When a C atom (in CH3; bonded to 3 H, and to Al of the surface; one of 2 alike) of reacted AlMe3 (split into CH3Al (on O) and 2 × CH3 (on Al)) on bare α-Al2O3(0001) (coverage 0.73 per nm²) is calculated with r²SCAN ΔSCF on r²SCAN+rVV10 geometries (remark: not checked against measurements; other products may be lower), the core-level C 1s binding-energy shift (relative to C bonded to 3 H and Al in gaseous AlMe3) is -1.83 eV, the initial-state part of the C 1s shift (relative to C bonded to 3 H and Al in gaseous AlMe3) is -0.96 eV and the final-state (screening) part of the C 1s shift (relative to C bonded to 3 H and Al in gaseous AlMe3) is -0.87 eV.